DFT results

At the DD-r²SCAN level, Mn on Ti's site in tetragonal SrTiO3 (I4/mcm) (net spin 3 μB at charge 0 and 4 μB at charge -1) (remark: depends on the cell's size; may include a distortion of the host itself) shows a ΔQ (0/-1) of 2.78 amu^½ Å and a max. atomic displacement, 0/-1 of 0.21 Å.
At the DD-r²SCAN level, O-site C adjacent to Hf-site Sn in m-HfO2 (on the O site with 3 Hf neighbours at a mean 2.08 Å, net spin 2 μB at charge 0 and 1 μB at charge -1, in a metastable form at charge -1) (remark: one charge is never the lowest (negative U); the spin is unsure) shows a ΔQ (0/-1) of 2.55 amu^½ Å and a max. atomic displacement, 0/-1 of 0.14 Å.
At the HISS level, Al-site Zn adjacent to a vacant Al site in 2H-AlN (net spin 2 μB at charge -2 and 1 μB at charge -3, in a metastable form at charge -3) (remark: the pair isn't bound at some charges) shows a ΔQ (-2/-3) of 1.16 amu^½ Å and a max. atomic displacement, -2/-3 of 0.13 Å.
According to HSE06 hybrid DFT, Zn-site Li adjacent to O-site N in InGaZnO4 (P2/m) (with its cations ordered, on the O site with 2 Ga + 2 Zn neighbours at a mean 2.03 Å, net spin 1 μB at charge +3 and 2 μB at charge +2, in a metastable form at charge +3) (remark: it has rearranged away from the named sites; one charge is never the lowest (negative U); one charge would lose its carrier to a band) has a ΔQ (+3/+2) of 3.27 amu^½ Å and a max. atomic displacement, +3/+2 of 0.29 Å.
According to HSE06 hybrid DFT, Si-site Al adjacent to a vacant Si site in 4H-SiC (P6_3mc) (on the hexagonal site of Si and the quasi-cubic site of Si, net spin 1 μB at charge 0 and 2 μB at charge -1, in a metastable form at charge 0) (remark: the same atoms are lower as another defect; may be a broken-symmetry spin state; the spin is unsure; the pair isn't bound at some charges) has a ΔQ (0/-1) of 0.92 amu^½ Å and a max. atomic displacement, 0/-1 of 0.19 Å.
According to HSE06 hybrid DFT, O-vacancy defect near the interface between Al2O3 and Ge(001) (6.0 Å into the amorphous Al2O3 from interface 2, the lower (001) face of Ge against Al2O3, at a site bonded to 3 Al) (remark: one site in one model; one charge is only metastable; not converged with the cell's size; this method missed its lab check; includes rebonding) has a ΔQ (+1/0) of 14.5 amu^½ Å.
At the HSE06 hybrid DFT level, N vacancy in the vicinity of the a-Si3N4/a-Al2O3 interface (3.1 Å into the amorphous Si3N4 from interface 2, at a site bonded to 3 Si) (remark: one site in one model; not converged with the cell's size; this method missed its lab check; includes rebonding) shows a ΔQ (+1/-1) of 10.6 amu^½ Å.
At the DD-r²SCAN level, Mg-site Au in periclase (MgO) (net spin 1 μB at charge +2 and 2 μB at charge +1) (remark: the spin is unsure) shows a ΔQ (+2/+1) of 1.58 amu^½ Å and a max. atomic displacement, +2/+1 of 0.16 Å.
According to HISS, Si-site Ge adjacent to Si-site Ge in beta-Si3N4 (net spin 1 μB at charge -1 and 0 μB at charge -2, in a metastable form at charge -1) (remark: it has rearranged away from the named sites; one charge is never the lowest (negative U)) has a ΔQ (-1/-2) of 4.35 amu^½ Å and a max. atomic displacement, -1/-2 of 0.49 Å.
According to HISS, O-site C adjacent to a vacant O site in low quartz (SiO2) (net spin 2 μB at charge 0 and 1 μB at charge -1) (remark: the spin is unsure) has a ΔQ (0/-1) of 1.54 amu^½ Å and a max. atomic displacement, 0/-1 of 0.10 Å.
According to HSE06 hybrid DFT, Cd-site Sb in zinc blende CdTe (F-43m) (net spin 1 μB at charge +2 and 0 μB at charge +1) has a ΔQ (+2/+1) of 3.04 amu^½ Å and a max. atomic displacement, +2/+1 of 0.09 Å.
At the HSE06 hybrid DFT level, O-site S adjacent to a H interstitial in β-Ga2O3 (on the O site with 3 Ga neighbours at a mean 1.91 Å, net spin 1 μB at charge +2 and 0 μB at charge +1) (remark: one charge is never the lowest (negative U); the pair isn't bound at some charges) shows a ΔQ (+2/+1) of 2.58 amu^½ Å and a max. atomic displacement, +2/+1 of 0.21 Å.
At the HSE06 hybrid DFT level, C on Hf's site near the interface of amorphous HfO2 on amorphous SiO2 (0.1 Å into the amorphous SiO2 from interface 2, at a site bonded to 7 O) (remark: one site in one model; includes a wider rearrangement of the stack; involves a charge at which the stack's own anions bond to each other; not converged with the cell's size; its depth differs with its charge; this method missed its lab check; includes rebonding) shows a ΔQ (+2/0) of 37.4 amu^½ Å.
According to HSE06 hybrid DFT, a Ge vacancy near the interface of HfO2 on Ge(001) (1.8 Å into the Ge from interface 1, the upper (001) face of Ge against HfO2, at a site bonded to 4 Ge) (remark: one site in one model; one charge is only metastable; includes a wider rearrangement of the stack; not converged with the cell's size; this method missed its lab check; includes rebonding) has a ΔQ (-2/-4) of 29.5 amu^½ Å.
According to HISS, a substitutional Bi atom adjacent to a N interstitial in diamond cubic Si (net spin 1 μB at charge +1 and 0 μB at charge 0) has a ΔQ (+1/0) of 4.47 amu^½ Å and a max. atomic displacement, +1/0 of 0.27 Å.
According to HSE06 hybrid DFT, interstitial O near the interface of amorphous SiO2 on amorphous InGaZnO4 (3.7 Å into the amorphous InGaZnO4 from interface 1, bonded to 1 O at charge +2, bonded to 2 Ga + 1 In at charge -2) (remark: one site in one model; the glass itself may hold the carrier; includes a wider rearrangement of the stack; the defect moves or rebonds away from this site; not converged with the cell's size; its depth differs with its charge; this method missed its lab check; includes rebonding) has a ΔQ (+2/0) of 31.3 amu^½ Å.
According to HSE06 hybrid DFT, Ru on Ti's site in rutile TiO2 (P42/mnm) (net spin 2 μB at charge 0 and 1 μB at charge -1) (remark: depends on the cell's size) has a ΔQ (0/-1) of 1.49 amu^½ Å and a max. atomic displacement, 0/-1 of 0.07 Å.
At the HSE06 hybrid DFT level, O-site P in wurtzite ZnO (P6_3mc) (net spin 1 μB at charge 0 and 0 μB at charge -1) shows a ΔQ (0/-1) of 2.56 amu^½ Å and a max. atomic displacement, 0/-1 of 0.13 Å.
At the DD-r²SCAN level, interstitial Ta in wurtzite GaN (P63mc) (net spin 0 μB at charge +3 and 1 μB at charge +2) (remark: the same atoms are lower as another defect) shows a ΔQ (+3/+2) of 4.30 amu^½ Å and a max. atomic displacement, +3/+2 of 0.28 Å.
According to HSE06 hybrid DFT, interstitial O near the interface of amorphous HfO2 on amorphous In3GaZn2O8 (0.3 Å into the amorphous In3GaZn2O8 from interface 2, bonded to 1 Hf + 1 In + 1 O at charge 0, bonded to 2 Hf + 1 In at charge -2) (remark: one site in one model; one charge is only metastable; the glass itself may hold the carrier; not converged with the cell's size; its depth differs with its charge; this method missed its lab check; includes rebonding) has a ΔQ (0/-1) of 26.0 amu^½ Å.
At the HSE06 hybrid DFT level, Sn-site In in rutile SnO2 (P4_2/mnm) (net spin 1 μB at charge 0 and 0 μB at charge -1) shows a ΔQ (0/-1) of 3.24 amu^½ Å and a max. atomic displacement, 0/-1 of 0.17 Å.
At the HISS level, a vacant Zr site in zircon-type ZrSiO4 (net spin 1 μB at charge -3 and 0 μB at charge -4) (remark: one charge is never the lowest (negative U)) shows a ΔQ (-3/-4) of 2.20 amu^½ Å and a max. atomic displacement, -3/-4 of 0.20 Å.
At the HISS level, O-site N in bixbyite In2O3 (Ia-3) (net spin 1 μB at charge +2 and 0 μB at charge +1) (remark: one charge is never the lowest (negative U)) shows a ΔQ (+2/+1) of 3.36 amu^½ Å and a max. atomic displacement, +2/+1 of 0.28 Å.
According to HISS, Al-site Sn in rhombohedral perovskite LaAlO3 (net spin 1 μB at charge 0 and 0 μB at charge -1) (remark: one charge is never the lowest (negative U)) has a ΔQ (0/-1) of 3.13 amu^½ Å and a max. atomic displacement, 0/-1 of 0.30 Å.
According to HISS, Co on Y's site in cubic Y2O3 (Ia-3) (on the Y site with 6 O neighbours at a mean 2.28 Å, net spin 3 μB at charge +1 and 4 μB at charge 0, in a metastable form at charge +1) (remark: the same atoms are lower as another defect) has a ΔQ (+1/0) of 2.82 amu^½ Å and a max. atomic displacement, +1/0 of 0.33 Å.
At the DD-r²SCAN level, B on Ge's site next to N on Ge's site in diamond-cubic Ge (Fd-3m) (net spin 0 μB at charge 0 and 1 μB at charge -1) (remark: the pair isn't bound at some charges) shows a ΔQ (0/-1) of 1.16 amu^½ Å and a max. atomic displacement, 0/-1 of 0.10 Å.
At the r2SCAN meta-GGA level, Al on C's site next to a vacancy of C in C (Fd-3m) (net spin 2 μB at charge -1 and 1 μB at charge -2) shows a ΔQ (-1/-2) of 0.17 amu^½ Å and a max. atomic displacement, -1/-2 of 0.02 Å.
At the DD-r²SCAN level, a vacant O site adjacent to a vacant O site in α-Al2O3 (R-3c) (net spin 1 μB at charge -1 and 0 μB at charge -2) shows a ΔQ (-1/-2) of 2.11 amu^½ Å and a max. atomic displacement, -1/-2 of 0.25 Å.
At the HSE06 hybrid DFT level, O_i at the SiO2/Al0.25Ga0.75N interface for both polarities of Al0.25Ga0.75N (5.1 Å into the Al0.25Ga0.75N from interface 2, the N face, (000-1), of Al0.25Ga0.75N against SiO2, bonded to 2 Al + 2 Ga at charge +2, bonded to 3 Al at charge -2) (remark: one site in one model; not converged with the cell's size; this method missed its lab check; includes rebonding) shows a ΔQ (0/-2) of 10.9 amu^½ Å.
According to HISS, a native Ga interstitial in zinc blende GaP (F-43m) (net spin 1 μB at charge +2 and 0 μB at charge +1, in a metastable form at charge +1) has a ΔQ (+2/+1) of 0.86 amu^½ Å and a max. atomic displacement, +2/+1 of 0.04 Å.
At the HISS level, a vacancy of As next to interstitial H in zinc-blende GaAs (F-43m) (net spin 0 μB at charge +2 and 1 μB at charge +1, in a metastable form at charge +1) (remark: one charge is never the lowest (negative U)) shows a ΔQ (+2/+1) of 5.26 amu^½ Å and a max. atomic displacement, +2/+1 of 0.57 Å.
According to HSE06 hybrid DFT, a native Zr interstitial in monoclinic ZrO2 (net spin 0 μB at charge +4 and 1 μB at charge +3) (remark: an unsure charge correction) has a ΔQ (+4/+3) of 1.51 amu^½ Å and a max. atomic displacement, +4/+3 of 0.08 Å.